Simulation summary

Q: What does DFT-PBEsol give for Ti3Mn2Ru (P4/mmm)?
A: The calculated band gap is 0.00 eV.

Task: estimate the HISS result for CaZnVO4 (Imma).
Answer: calculated band gap 3.64 eV

Q: What does DFT-HSE06 give for CdHgZn2Se4 (Cm) (+2% uniaxial strain along [100])?
A: The calculated band gap is 1.23 eV.

Task: estimate the RS-DDH result for LuSbO4 (#13).
Answer: calculated band gap 4.92 eV

Task: estimate the HSE06+D3 result for LiC2N3 (Cmcm).
Answer: calculated band gap 5.47 eV

Q: What does HISS+SOC give for BaGa2Ge2 (barium gallium germanide) (#139) (in the BaSn2Ge2 lattice)?
A: The calculated band gap is 0.00 eV.

Task: estimate the DFT-r2SCAN result for the Mo-Sn compound MoSn2 (#140).
Answer: calculated band gap 0.00 eV

Q: What does DFT-HSE06 give for LiVTe2 (lithium vanadium telluride) (#194) (+2% (0001) biaxial strain)?
A: The calculated band gap is 0.41 eV.

Q: What does MGGAC give for B3GaAs4 (#156)?
A: The calculated band gap is 0.47 eV.

Q: What does r²SCAN+rVV10 give for ordered Zr2Ge0.5Si0.5 (#97)?
A: The calculated band gap is 0.00 eV.

Task: estimate the DFT-r2SCAN result for the Ti-Cr compound TiCr2 (#227) (+1% [111] uniaxial strain).
Answer: calculated band gap 0.00 eV

Task: estimate the DFT-HSE06 result for tetragonal molybdenum digermanide (+4.5% [001]/[100] shear strain).
Answer: calculated band gap 0.00 eV
Experimentally, unstrained MoGe2 (phase not stated) has a band gap of 0 eV (metallic, no gap).